According to MACE-MPA-0 (machine-learned potential), I at the S position (next to 4 Cd) in Hg2Cd3S3Se2 [R3m, no. 160] (1/12 substitution) has a substitution energy of 0.41 eV. According to DFT (PBE), Ga substituting for Zn (site 4 of 4) in MgCdZn4O6 [P1] (1 in 8) (remark: doubtful: it includes the strain energy of another functional's geometry) has a substitution energy of -0.24 eV. According to DFT (PBEsol), Ga at the Sn position in SnSi5Ge6 [C2, no. 5] (1/4 substitution) (remark: doubtful) has a substitution energy of -0.18 eV. According to PET-OMat-S+D3(BJ) (machine-learned potential), S at the Br position (site 2 of 2) in Li3Cl2Br [P3m1, no. 156] (1/8 substitution) has a substitution energy of 2.67 eV. According to r2SCAN meta-GGA, Nb at the Hf position (site 2 of 2) in tungsten hafnium oxide (WHfO4) [Pmmm, no. 47] (1/6 substitution) (remark: doubtful: the cells may differ in a second way, such as a distortion that only some of them made, so their differences needn't come from the stated change) has a substitution energy of 2.37 eV. At the DFT (PBEsol) level, Al at the In position in platinum indium phosphide (Pt5InP) [P4/mmm, no. 123] (1/4 substitution) (remark: doubtful: it includes the strain energy of another functional's geometry) shows a substitution energy of -1.29 eV. According to DFT-LDA, Ga substituting for Hg in HgTi3 [Pm-3m] (1 in 8) has a substitution energy of -1.03 eV. At the MACE-MPA-0 (machine-learned potential) level, P at the O position (next to 2 Cd and 4 Mg) in magnesium cadmium zinc oxide (Mg2CdZnO4) [P4/mmm, no. 123] (1/16 substitution) shows a substitution energy of 6.16 eV. At the MACE-MPA-0 (machine-learned potential) level, S at the N position (next to 6 Y) in yttrium scandium aluminum nitride (Y2Sc2AlN5) [R3m, no. 160] (1/15 substitution) shows a substitution energy of 0.73 eV. At the PET-OMAD-S+D3(BJ) (machine-learned potential) level, Zn substituting for Al (site 1 of 3) in InAlPAs [P3m1] (1 in 9) shows a substitution energy of 1.03 eV. According to DFT (PBEsol), F at the Cl position in monoclinic KO3Cl [P2_1/m, no. 11] (1/8 substitution) has a substitution energy of 3.68 eV. At the PET-OMat-S (machine-learned potential) level, Cd at the Au position (site 3 of 3) in intermetallic Cu4InAu3Sn4 [P4mm, no. 99] (1/6 substitution) shows a substitution energy of 0.42 eV.